Simulation summary

According to SevenNet-l3i5 (machine-learned potential), YMoN3 (Cmcm) has a volume of 13.7 Å3/atom.
At the DFT-PBEsol level, Sc3Ru2Ga (P4/mmm) shows a volume of 16.7 Å3/atom.
At the GFN1-xTB (tight binding) level, Ga2Al3P5 (R3m) (at 1 GPa) shows a volume of 21.5 Å3/atom.
At the MACE-MPA-0 (machine-learned potential) level, Sr2AsI (R-3m) shows a volume of 36.4 Å3/atom.
At the DFT (r2SCAN) level, Ir2BiSbP2 (P21) shows a volume of 19.3 Å3/atom.
According to GFN1-xTB (tight binding), Ti4TaC4 (I4/m) has a volume of 10.2 Å3/atom.
According to DFT (r2SCAN), Mg3HgZn2Te6 (P3m1) has a volume of 32.3 Å3/atom.
At the DFT (r2SCAN) level, TiGaSi (Cmcm) (+1.6% uniaxial strain along [010]) shows a volume of 15.1 Å3/atom.
At the DFT (r2SCAN) level, Al3PAsSb (P3m1) ((11-20) plane strained biaxially by +0.8%) shows a volume of 24.4 Å3/atom.
At the PET-OMAD-S (machine-learned potential) level, Be2RuH6 (Fm-3m) shows a volume of 5.8 Å3/atom.
According to DFT (LDA), Cd2OTe (I-42d) has a volume of 22.7 Å3/atom.
At the HSE06+D3(BJ) level, Hf2TiSSe5 (Cm) (at 1.5 GPa) shows a volume of 21.5 Å3/atom.
At the DFT (LDA) level, MgSc2O (R3m) shows a volume of 16.4 Å3/atom.
At the PET-MAD-S 1.6 (machine-learned potential) level, VIr2Zn (P4/mmm) (at p = 2 GPa) shows a volume of 13.6 Å3/atom.
According to PET-OMat-S (machine-learned potential), LaYPd4Al2 (P-6m2) has a volume of 20.1 Å3/atom.
At the DFT (r2SCAN) level, Mg2Hg2S3Se (P3m1) shows a volume of 25.2 Å3/atom.